Computed values

1. TiO<sub>2</sub> in the rutile structure with Ga on 2 of the Ti sites and 1 O site left vacant in 8 formula units, lowest-energy configuration found, (101) film coherently strained to IrO<sub>2</sub>, space group P1: DFT (LDA) (remark: not checked against measurements; for one orientation of the dopants; the film keeps a shear from its dopants' order) in-plane epitaxial strain applied through basal lattice constant a (positive for tension) -2.42 %, in-plane strain imposed via lattice parameter c (positive = tensile) 6.58 %
2. polar o-Hf<sub>0.5</sub>Zr<sub>0.5</sub>O<sub>2</sub> with 6.25% of the cations replaced by Ba and 3.12% of the O sites left vacant as compensation, (001) film, 0% biaxial strain, one Hf<sub>15</sub>Zr<sub>15</sub>Ba<sub>2</sub>O<sub>62</sub> SQS, lowest-barrier unconstrained switching path found, 32 f.u.: DFT-PBEsol (remark: not checked against measurements) ΔE<sub>sw</sub> (switching barrier) 25.9 meV per formula unit
3. fluorinated (111) facet of bixbyite In<sub>2</sub>O<sub>3</sub> carrying 3.4 F per square nanometre, reaction In* + 3 F* + NH3(g) → In vacancy + InF2(NH2)(g) + HF(g) at a top In atom (originally bonded to 3 O and 3 F), 1.78 nm² surface cell: ωB97M-V//r2SCAN+rVV10 (remark: r2SCAN+rVV10 missed its lab check on which materials etch) overall energy of reaction per atom etched 6.97 eV
4. gas-phase dissociation Cr(CO)4(NCMe)⁺ → Cr(CO)3(NCMe)⁺ (rearranged) + CO, NCMe: acetonitrile: ωB97M-V//ωB97X-D3(BJ) (remark: not checked against measurements; far from the other functionals; the double hybrid and the other functionals disagree; a ground state's spin is unsure) ΔE<sub>diss</sub>(0 K) 0.49 eV